{"formula": "oxygen interstitial in the subsurface region of Ru(0001)", "case": "least strongly bound atom of the O adlayer (15.7 nm⁻², 9 per cell), lowest-energy site at a depth of up to 2.15 Å, other adatoms remaining on the surface", "xc": "rev-vdW-DF2", "greatest distance moved by a host atom under the combined influence of the cell's O atoms [angstrom]": 0.66, "host-lattice strain energy per cell due to all O atoms [eV]": 3.41}
{"formula": "oxidative attack of aqueous H₂SO₅ on the Si–C bond of the Si(OH)F₂-CH₃ cluster used to model a low-κ organosilicate", "case": "stepwise oxidation by 1 molar preassociated etchant with 3 added explicit waters", "xc": "PBE0-D3(BJ)/SMD//B3LYP-D4", "remark": "this method missed its lab check; B3LYP-D4 and ωB97M-V disagree, so the saddle may be misplaced", "Gibbs free energy barrier at 25 °C (largest rise from the reactants or any preceding minimum) [kJ mol⁻¹]": 123.2, "log10 of the per-bond transition state theory rate in s⁻¹ at 25 °C with 1 M preformed etchant complex": -8.8}
{"formula": "Si(110) terminated with one H per outermost Si atom", "case": "etch step (*Si)(*SiH)2SiI + I(g) → (*SiH)2SiI2 + *Si• (I• breaking the Si-Si back bond), simulation cell with a 1.25 nm² cross-section parallel to the surface", "xc": "r2SCAN+rVV10", "remark": "without the halogen atom's spin-orbit coupling", "ΔZPE of the transition state relative to the separated reactants [eV]": -0.02, "zero-point correction to the adsorption energy before reaction [eV]": 0, "zero-point vibrational energy correction to the reaction energy, separated reactants to product [eV]": 0.00}
{"formula": "Ru₂Al₃", "sg": "I4/mmm, tetragonal", "case": "Li dissolved, Δμi ≤ 0 and vacancy E_f ≥ 0 as the only bounds on the rich limits, no limits from other compounds", "xc": "r2SCAN", "remark": "this method missed its lab check; this route is in doubt", "Q (V_Ru mechanism, equilibrium, Ru-rich, from the most stable site) [eV]": 6.74, "activation energy for Al-vacancy-mediated diffusion at equilibrium under Ru-rich conditions, referenced to the most stable site [eV]": 2.98, "activation energy for Ru-vacancy-mediated diffusion at equilibrium under Al-rich conditions, referenced to the most stable site [eV]": 3.62, "Q (V_Al mechanism, equilibrium, Al-rich, from the most stable site) [eV]": 6.24}
{"formula": "hydroxylated α-Al₂O₃(0001), with 15.3 bridging OH per nm²", "case": "reaction O-H* + Pt(acac)2 → O-Pt(acac)* + Hacac (first ligand exchange), calculated in a cell of 1.37 square nanometers", "xc": "RPBE//r2SCAN+rVV10", "remark": "not checked against measurements", "E(pre-reaction complex) − E(surface) − E(gas-phase reactant) [eV]": 0.76, "energy of reaction ΔEr (reactants and products both separated) [eV]": 0.86, "ΔE (separated reactants → adsorbed products, before desorption) [eV]": 2.17, "volatile by-product desorption energy [eV]": -1.30}
{"formula": "clean monoclinic HfO₂(1̄11) slab", "case": "C atom (bonded to H, 2 C and Co; one of 5 alike) of intact adsorbed CoCp(CO)2, coverage = 0.76/nm2", "xc": "PBEsol ΔSCF on r2SCAN+rVV10 geometries", "remark": "not checked against measurements", "core-level C 1s binding-energy shift (relative to C bonded to H, 2 C and Co in gaseous CoCp(CO)2) [eV]": -1.18}
{"formula": "β-Si₃N₄(0001) (NH₂: 6.0 nm⁻², NH: 6.0 nm⁻²)", "case": "band of the symmetric N-H stretch of NH2 bonded to Hf (the lower in wavenumber of 2 such; one mode per cell) at the reacting site after the step N-HfCl2(NH2)* + NH3 → N-HfCl(NH2)2* + HCl (earlier: HfCl4 binds at N-H and loses Cl as HCl, then NH3 replaces the grafted group's Cl with NH2, releasing HCl), cell covering 1.5 square nanometres", "xc": "rev-vdW-DF2", "remark": "such values missed their lab check in r2SCAN+rVV10; the product may have lower forms", "harmonic wavenumber [cm-1]": 3323}
{"formula": "Ge", "sg": "Fd-3m", "case": "ordered alloy with Se on 1 of 16 Ge sites, neutral Ge15Se cell of symmetry F-43m, in shear on (111) along [11-2], other stresses relaxed", "xc": "RPBE", "Cauchy shear stress at 1.4% shear strain [GPa]": 0.31, "Cauchy shear stress at 3.5% shear strain [GPa]": 0.75, "Cauchy shear stress at 7% shear strain [GPa]": 1.37, "Cauchy shear stress at 10.5% shear strain [GPa]": 1.88, "Cauchy shear stress at 14% shear strain [GPa]": 2.31, "Cauchy shear stress at 17.5% shear strain [GPa]": 2.67}
{"formula": "splitting of the germanium model compound Ge(OH)₂F-GeH₃ at the Ge-Ge bond by the OH⁻ anion in water", "case": "3 extra explicit H2O, [etchant] = 1 M, associative pathway", "xc": "ωB97M-V/SMD//B3LYP-D4", "remark": "this method missed its lab check", "ΔEel of INT3 relative to the separated reactants, bond broken and new group on the center [kJ mol⁻¹]": -16.8, "electronic energy of the fourth transition state (hydrogen transfer) relative to the isolated reactants [kJ mol⁻¹]": -4.9, "ΔE_elec of the product complex vs. separated reactants [kJ mol⁻¹]": -103.3}
{"formula": "otherwise H-terminated diamond (110) surface", "case": "reaction H(g) + SiH3* → SiH2* + H2(g) (abstraction by a radical) at a surface C atom, neighbouring C site occupied by H, cell area 1.07 nm²", "xc": "HSE06-D3(BJ)//r2SCAN+rVV10", "remark": "not checked against measurements", "adsorption energy before reaction, E(adsorbed) − E(separated) [eV]": 0.00, "E_rxn (separated products vs. separated reactants) [eV]": -0.77, "reaction energy ΔE, separated reactants → adsorbed products (before desorption) [eV]": -0.84, "energy of desorption of the gaseous product [eV]": 0.07}
{"formula": "N on Si's site near the interface of SiO2 on Si(001) (model 3)", "case": "0.8 Å into the a-SiO₂ from interface 1", "xc": "TASK", "remark": "one site in one model; shallow levels aren't counted; includes a wider rearrangement of the stack; its rebonding leaves an atom further out short of a bond", "stable charge state at the Si VBM [e]": 1, "q at EF = E_CBM of Si [e]": -1}
{"formula": "MoS₂ monolayer in which one upper S atom in 16 is vacant", "case": "etch step SF4(g) → F (on 3 Mo) + SF3 (near the surface, with no covalent bond to it) (SF4 breaking its S-F bond), computational cell spanning 1.40 nm² in the surface plane", "xc": "r2SCAN+rVV10", "remark": "the path was followed in a higher electronic state", "change in outward dipole moment per cell from the initial surface to the adsorbed products [e Å]": -0.39}
{"formula": "oxygen vacancy (V_O) in amorphous indium zinc oxide with In:Zn = 5:1", "case": "174-atom cell, configuration 7", "xc": "DD-PBE0 + transition-state theory with r2SCAN prefactors", "remark": "a learned potential made the glass; not checked against measurements; corrected for the glass's own relaxation", "base-10 logarithm of the defect diffusivity in cm²/s at 100 °C in the +2 charge state": -13.3, "base-10 logarithm of the defect diffusivity in cm²/s at 200 °C in the +2 charge state": -10.7, "base-10 logarithm of the defect diffusivity in cm²/s at 300 °C in the +2 charge state": -9.1, "base-10 logarithm of the defect diffusivity in cm²/s at 400 °C in the +2 charge state": -7.9}
{"formula": "Cd-doped AlSb (F-43m, 5.4×10²⁰ cm⁻³, 3.12% of Al sites substituted)", "case": "ordered doping with neutral centers, lattice parameters constrained to undoped r2SCAN+rVV10 values, excluding spin-orbit coupling", "xc": "TASK on r2SCAN geometries", "remark": "not checked against measurements", "VBM position above EF in the charged, jellium-compensated undoped cell with the same hole count [eV]": 0.181}
{"formula": "the aqueous equilibrium [Ce(H2O)8]³⁺ + C4H4O5²⁻ ⇌ [Ce(C4H4O5)(H2O)6]⁺ + 2 H2O", "case": "ligand, in any protonation state: L-malate", "xc": "r2SCAN-D4/SMD//B3LYP-D4 with no outer waters", "remark": "the same calculation in ωB97M-V/SMD missed its lab check; the method's mean absolute error on like measurements is 10.1 log units; Ce's f orbital was held fixed, which can move it by several kJ/mol", "log10 of the association constant at 25 °C": 14.0}
{"formula": "amorphous multicomponent oxide with In, Ga and Zn cations in a mole ratio of 2:3:1", "case": "O atom (bonded to 2 In and 1 Ga at 1.83 to 2.21 Å), pristine, quenched model 3", "xc": "r2SCAN with semicore states", "remark": "such values missed their lab check; a learned potential made the glass", "C_Q(¹⁷O) [MHz]": -4.03}
{"formula": "amorphous ternary oxide containing gallium and zinc in a mole ratio of 2 to 1", "case": "O atom (bonded to 2 Ga and 1 Zn; 3.45 Å from the defect) at interstitial H (charge +1; as a hydroxyl; nearest metals Ga at 2.3 Å, Zn at 2.5 Å, Zn at 2.5 Å, Ga at 2.9 Å and Ga at 3.1 Å)", "xc": "r2SCAN", "remark": "not checked against measurements; a learned potential made the glass; without the cell's charged background, about 0.2 eV higher per unit of positive charge; with the core hole its sign may differ", "O 1s BE shift (initial state only) vs. mean O BE of the defect-free film [eV]": 0.17, "initial-state oxygen 1s core-electron binding energy minus that of the same atom without the defect [eV]": 0.15}
{"formula": "α-quartz SiO2", "sg": "P3221", "case": "Al on Si's site next to interstitial H, net spin 0 μB at charge 0 and 1 μB at charge -1", "xc": "HSE06", "remark": "one charge is never the lowest (negative U)", "acceptor ionization energy (0/−) [eV]": 7.28, "transition level ε(0/−) measured down from the CBM [eV]": 0.54}
{"formula": "bare W(110)", "case": "C atom (bonded to 2 H and 2 C) of intact adsorbed butanal, coverage 0.88 per nm²", "xc": "r2SCAN ΔSCF on r2SCAN+rVV10 geometries", "remark": "its lab check passed, but had no case like this", "C 1s core-level binding energy relative to EF (calibrated against one experimental peak) [eV]": 285.01}
{"formula": "amorphous indium gallium zinc oxide (In:Ga:Zn = 2:1:1 in atomic ratio) with interstitial oxygen", "case": "site hosting a peroxo group at defect charge 0, one O having Ga and In neighbors at 2.01 and 2.18 Å respectively, its partner three In at 2.20, 2.21 and 2.60 Å", "xc": "DD-PBE0", "remark": "a learned potential made the glass; not checked against measurements, and a related check on crystals missed; a single hole may be bound too weakly; one site in one model; includes a lasting rearrangement of the glass", "transition level ε(−/2−) measured down from the CBM [eV]": 1.66, "transition level ε(−/2−) measured from the VBM [eV]": 1.65}
{"formula": "the second transition state in the aqueous cleavage of the Si-Ge bond of Si(GeH3)(OH)2-GeH3 (a cluster model of SiGe) by OH⁻", "case": "6 further explicit waters, etchant at 1 mol/L, associative path; at this point: Si-Ge breaks", "xc": "B3LYP-D4/C-PCM", "Si–Ge_LG distance (LG: leaving group) [angstrom]": 2.851, "magnitude of the imaginary frequency ν‡ [cm-1]": 56}
{"formula": "adlayer of CuCp on Al/Cu-terminated θ-CuAl2(101)", "case": "1.41 nm² of surface per periodic cell", "xc": "rev-vdW-DF2", "remark": "not checked against measurements; may be far too high, as forms that rebuild the surface were set aside", "mean formation energy per adsorbate at 5.0 per nm², against Cu(s), CH₄(g) and H₂(g) [eV]": 5.96}
{"formula": "RuAl", "sg": "Pm3̄m, cubic", "case": "kink in the [11̄1]-oriented step on the (110) surface, unreconstructed vicinal (6 5 2̄) surface, kink spacing 8.6 Å, terrace width 8.0 Å, kink with 0.5 extra Al atoms relative to bulk and terraces", "xc": "PBEsol", "remark": "may include a rearrangement that the flat terrace's cell can't make", "reduction in kink energy due to relaxation [meV]": -43}
{"formula": "3C-SiC", "sg": "F-43m", "case": "W on Si's site, 3C polytype, charge +1, spin 1/2, about D2d symmetry, nucleus: Si with 4 C at 1.87 to 1.90 Å, 3.13 Å from the atom with the most spin, mean of 8 alike", "xc": "HSE06", "remark": "the isotropic part lacks core polarization", "²⁹Si a_iso [MHz]": -44.9, "b(²⁹Si) (A∥ = a + 2b) [MHz]": -2.97}